Within HSE06+SOC, mobile holes (h⁺) in SbAsTe3 (C2/m, monoclinic) is found to have a Seebeck coefficient S at T = 600 K and doping concentration 1e+18 cm⁻³ of 111 μV/K, a Seebeck coefficient S at T = 600 K and doping concentration 1e+19 cm⁻³ of 305 μV/K, a Seebeck coefficient S at T = 600 K and doping concentration 1e+20 cm⁻³ of 170 μV/K and a Seebeck coefficient S at T = 600 K and doping concentration 1e+21 cm⁻³ of 92 μV/K.

Within r2SCAN+SOC, electron carriers in Ga2Sr3N4 (Pnna, orthorhombic) is found to have a Seebeck coefficient S at T = 600 K and doping concentration 1e+18 cm⁻³ of -421 μV/K, a Seebeck coefficient S at T = 600 K and doping concentration 1e+19 cm⁻³ of -229 μV/K and a Seebeck coefficient S at T = 600 K and doping concentration 1e+20 cm⁻³ of -80 μV/K.

Mobile holes (h⁺) in ZrHf2N4 (Cmcm, orthorhombic) was studied in HSE06+SOC, where its Seebeck coefficient S at T = 600 K and doping concentration 1e+18 cm⁻³ equals 611 μV/K, its Seebeck coefficient S at T = 600 K and doping concentration 1e+19 cm⁻³ equals 427 μV/K, its Seebeck coefficient S at T = 600 K and doping concentration 1e+20 cm⁻³ equals 235 μV/K and its Seebeck coefficient S at T = 600 K and doping concentration 1e+21 cm⁻³ equals 83 μV/K.

Electron carriers in Bi2Ca2Ba (P-3m1, trigonal) was studied in r2SCAN+SOC (remark: The undoped crystal's own electrons and holes change the coefficient by 10 μV/K or more up to 10¹⁸ per cm³ at 900 K, and the second set's often at heavier doping and lower temperature too. Those values hang on the gap, and on giving electrons and holes the same relaxation time. r2SCAN usually makes a gap too narrow. HSE06 gives these bands a gap of 1.18 eV), where its Seebeck coefficient S at T = 600 K and doping concentration 1e+18 cm⁻³ equals -630 μV/K, its Seebeck coefficient S at T = 600 K and doping concentration 1e+19 cm⁻³ equals -433 μV/K, its Seebeck coefficient S at T = 600 K and doping concentration 1e+20 cm⁻³ equals -240 μV/K and its Seebeck coefficient S at T = 600 K and doping concentration 1e+21 cm⁻³ equals -78 μV/K.